Calculated properties

Crystal	Case	Functional	Remark	Minimum one-step migration barrier of H from a metal cation to a lattice oxygen, giving OH, in the +1 charge state [eV]	min. hopping barrier (single hop), H moving among metals, charge state +1 [eV]
H_O (one H on an O site) in amorphous InGaZnO4	average over sites	HISS	a learned potential made the glass; not checked against measurements; in r2SCAN it would probably ionise first at some sites	1.55	1.99